- hydroxylated (111)-oriented slab of bixbyite Y2O3 with 3.1 bridged OH groups per nm², surface Y atom (bonded to 5 O, and to Cl of the adsorbate; 1.5 Å below the adsorbate-free surface's top heavy atom; one of 3 alike) beside reacted SiMe3Cl (split into C3H9Si (on O) and Cl (on Y)), surface coverage 0.52 nm⁻²: PBEsol ΔSCF on r2SCAN+rVV10 geometries (remark: its lab check passed, but had no case like this; other products may be lower; less sure for a transition metal in a compound) Y 3d5/2 CLS relative to the substrate component 0.44 eV